- perovskite gadolinium scandate, U: 5, valence: 3: r2SCAN+U, with Gd³⁺ and U = 5 eV E_g (r2SCAN+U, 4f electrons included) 4.93 eV